gas-phase ion-pair formation e⁻ + Mo(EtCp)2 → Mo(EtCp)⁺ (rearranged) + EtCp⁻ + e⁻ | PBE0-D3(BJ)//ωB97X-D3(BJ) (remark: not checked against measurements) | thermochemical threshold energy at 0 K: 9.33 eV
interstitial H in amorphous In-Zn oxide (In:Zn = 1:2), mean over sites, Fermi level at the conduction band minimum, against ½H2 | r2SCAN meta-GGA (remark: a learned potential made the glass; not checked against measurements; some of its traps are shallow in r2SCAN, and may ionise in a larger cell) | formation energy (charge -1): 1.08 eV | formation energy (charge -1, counting only the hydride at -1): 1.41 eV
Nb(110) with 0.8 Cl per nm² on its terrace, etch step *NbOCl + *Cl → NbOCl2(g) (the Nb is an adatom, and takes Cl from the terrace), 1.23 nm² cell | RPBE//r²SCAN+rVV10 (remark: not checked against measurements; the open-shell product is less sure) | reaction energy (to the separated products): 3.63 eV | desorption energy of the gaseous product: 3.30 eV
amorphous Al₂O₃ with 7.2×10¹⁴ OH/cm², reaction O-[C4H12NSi]* + HfCl4 → O-HfCl3* + [C4H12NSi]Cl at a full inhibitor layer of bis(dimethylamino)dimethylsilane (bound by SiMe2(NMe2)2 + H* → SiC4H12N* + C2H7N; 1.8 per nm²), less one molecule per cell,, 1.11 nm² cell | r²SCAN+rVV10 (remark: not checked against measurements; an unconfirmed saddle; one patch of a glass that a learned potential made; the slab has a lower form) | transition-state energy (relative to the separated reactants): 0.00 eV | activation barrier (from the adsorbed state): 2.67 eV
amorphous InGaZnO4 (cooled at 3 K/ps), O atom (bonded to 1 In, 1 Ga and 2 Zn; 3.48 Å from the defect) at interstitial H (charge -1; as a hydroxyl; nearest metals Zn at 2.3 Å, Zn at 2.5 Å, In at 2.6 Å, In at 2.6 Å and Ga at 3.0 Å) | r2SCAN meta-GGA (remark: not checked against measurements; a learned potential made the glass; it may ionize in a larger cell; metals trap two of the electrons, and in HSE06 such forms are almost never as stable as charge +1; without the cell's charged background, about 0.2 eV higher per unit of positive charge; with the core hole its sign may differ) | initial-state O 1s binding-energy shift (relative to its element's mean in the defect-free film): 0.03 eV | initial-state O 1s binding-energy shift (relative to the same atom without the defect): 0.05 eV
reaction SiH4* + Cl* → SiH3* + HCl* on Co/Si-terminated CoSi(100) precovered with 8.5 Cl per nm², 1.17 nm² cell | rev-vdW-DF2 (remark: not checked against measurements; the surface itself rearranges; the layer rearranges into a higher form than its reference, and a lower one may exist) | reaction energy (each species adsorbed separately): -0.22 eV
the reaction SiF3CH3* → SiF2CH3* + F* on Ni-terminated δ-Ni2Si(100) (axes b < a < c) | RPBE//rev-vdW-DF2 (remark: the saddle is mainly another motion than the bond's breaking; the reactant is unbound in this method, so this means little) | activation barrier from the adsorbed reactant: 1.24 eV
the reaction AlH3Br* → AlH2Br* + H* on Mo(110) | rev-vdW-DF2 (remark: this method missed its lab check; a bond is so stretched that an adsorbate may be little more than its pieces) | activation barrier from the adsorbed reactant: 0.06 eV
W (tungsten) (No. 229), interstitial C at the 1/2⟨111⟩ edge dislocation, Burgers vector 1/2⟨111⟩, line along ⟨112⟩, glide plane (110), one defect per 7.7 Å of line | DFT (PBEsol) (remark: the same calculation in r2SCAN missed its lab check) | binding energy to the dislocation (positive if they attract): 2.06 eV
gas-phase dissociation MoO2Cl(NMe2)⁺ → MoO2Cl + NMe2⁺ | ωB97M-V//ωB97X-D3(BJ) (remark: not checked against measurements; a ground state's spin is unsure; the ion is taken intact, though it has a lower isomer) | dissociation energy at 0 K: 3.29 eV
reaction Ti(N(CH3)2)2(NH)Cl* → Ti(N(CH3)2)2Cl* + NH* on N/Ti-terminated TiN(100) | optB88-vdW//rev-vdW-DF2 (remark: the same calculation in rev-vdW-DF2 missed its lab check) | activation barrier from the adsorbed reactant: 2.69 eV
zinc-blende GeSi (F-43m), C on Ge's site, in the growth that favours it most, with chemical potentials relative to the elements of -0.59 eV for C and 0 eV for Ge | r²SCAN with HSE06 band edges (remark: not converged with the cell's size; not checked against measurements) | formation energy with Fermi level at valence band top (charge -1): 3.54 eV
4H-SiC/SiO₂ heterostructure formed on the polar faces, Si atom (bonded to 4 C at 1.84 to 1.89 Å; 1.8 Å from the defect's centre; 1.4 Å into the 4H-SiC from the interface at the C face (000-1) of 4H-SiC) at a C dangling bond (backed by three Si) (charge 0; spin moment 1 μB; 0.9 Å into the 4H-SiC from the interface at the C face (000-1) of 4H-SiC) in a stack | HSE06 ΔSCF (remark: atoms' shifts narrowly missed their lab check; one small model of the interface; the mean of any spin-split line; the frozen core made Si's shifts 12% too large in test molecules) | core-level Si 2p binding-energy shift (relative to the same atom without the defect): -0.01 eV
gaseous GeH3I, name: iodogermane | B2GP-PLYP-D3(BJ)//ωB97X-D3(BJ) (remark: not checked against measurements) | adiabatic ionization energy: 9.24 eV | adiabatic electron affinity: 0.60 eV
zinc-blende ZnSe (No. 216), silicon at the selenium position | HSE06 hybrid DFT | distance from the Si atom to its nearest neighbour, Zn (charge -1): 2.31 Å | displacement of the Si atom from the lattice site (charge -1): 0.09 Å | distance from the Si atom to its nearest neighbour, Zn (charge -2): 2.29 Å | displacement of the Si atom from the lattice site (charge -2): 0.04 Å
F-43m InP host with cadmium incorporated at 3.7% of the indium lattice positions (7.3×10²⁰ cm⁻³), periodic array of neutral dopants, at the undoped r2SCAN+rVV10 lattice, no spin-orbit coupling | r2SCAN meta-GGA (remark: not checked against measurements) | shift of the valence band edge on doping (aligned at the host's cores): 0.098 eV | spectral weight kept by the valence band edge: 94 % | share of the valence band edge on Cd: 3.1 % | shift of the conduction band edge on doping (aligned at the host's cores): 0.062 eV | spectral weight kept by the conduction band edge: 98 % | share of the conduction band edge on Cd: 0.6 %
Cu2O(100) with 5.6 bridging OH per nm² (a model of copper's native oxide), reaction Ru(C6H6)(chd) → C12H13Ru* + H* (by C-H scission, and then H2O leaves to the gas, taking the surface's OH with it; Ru(C6H6)(chd) = (benzene)(1,3-cyclohexadiene)ruthenium), 1.43 nm² cell | r²SCAN+rVV10 (remark: not checked against measurements) | reaction energy (from the separated reactants to the adsorbed products, with the surface annealed): -0.97 eV | reaction energy (from the separated reactants to the separated products, with the surface annealed): -0.25 eV | desorption energy of the gaseous product: 0.72 eV
an isolated pair of neutral Fe and Co atoms, lowest electronic state found, head-on collision, by centre-of-mass energy | scalar-relativistic MP2 (remark: not checked against measurements; less sure, as one determinant describes the pair poorly) | distance of closest approach (at 1 eV): 1.653 Å | distance of closest approach (at 300 eV): 0.707 Å
a 4-layer stack of MoS2 in AbA BcB AbA BcB stacking, sites lettered from the bottom, anions in capitals | rev-vdW-DF2 with spin-orbit coupling (remark: not checked against measurements) | valence band maximum relative to the vacuum above (at Γ): -5.572 eV | share of the valence band maximum on layer 1 from the bottom: 11 % | share of the valence band maximum on layer 2 from the bottom: 44 % | share of the valence band maximum on layer 3 from the bottom: 36 % | share of the valence band maximum on layer 4 from the bottom: 9 % | conduction band minimum relative to the vacuum above (at 0.56 of the way from Γ to K): -4.609 eV
dissociative ionization of gaseous SiH₂ClBr into SiH₂Br + Cl⁺ + 2 e⁻ by electron impact | B2GP-PLYP-D3(BJ)//ωB97X-D3(BJ) (remark: not checked against measurements) | thermochemical threshold energy at 0 K: 17.48 eV
hydroxylated monoclinic ZrO₂(1̄11) surface bearing 4.5 bridging OH/nm², etch step *Zr + *OH + HF(g) + NH3(g) → *Zr-F + H2O(g) + NH3(g) (HF turning OH into H2O, with NH3 as the proton's relay), 1.33 nm² cell | RPBE//r²SCAN+rVV10 (remark: not checked against measurements) | co-adsorption energy of both molecules before reaction (negative if bound): -1.09 eV | reaction energy (from the separated reactants to the separated products): -0.70 eV | reaction energy (from the separated reactants to the adsorbed products, before desorption): -1.58 eV | desorption energy of both gaseous products: 0.88 eV
WN (Pm-3m), interstitial Ag | optB86b-vdW on r²SCAN geometries (remark: not checked against measurements; it pushes an atom of W off its site) | solution energy (against bulk Ag): 4.75 eV
Ru (ruthenium metal) (No. 194), vacancy-mediated lithium diffusion, on Ru's site, paired with a vacancy of Ru | r2SCAN meta-GGA (remark: this method missed its lab check on differences between solutes) | activation energy of diffusion with equilibrium vacancies: 4.56 eV | activation energy of diffusion at a fixed vacancy concentration: 1.74 eV
V_N near the Si₃N₄/Al₀.₂₅Ga₀.₇₅N interface on the polar faces of Al₀.₂₅Ga₀.₇₅N, 3.7 Å into the amorphous Si3N4 from interface 2, the N face, (000-1), of Al0.25Ga0.75N against Si3N4, at a site bonded to 3 Si | HISS (remark: one site in one model; a metastable level in HSE06; the glass itself may hold the carrier; includes a wider rearrangement of the stack; the defect moves or rebonds away from this site; not converged with the cell's size; the same calculation in HSE06 missed its lab check) | transition level above valence band of Al0.25Ga0.75N (+3/+2): 3.86 eV